First-principles data

Crystal & Space group & Theory & E$_{surf}$ [J/m²] \\
\hline
Ga$_{2}$GeO$_{5}$(100) surface & P-1, #2 & r2SCAN & 0.9 \\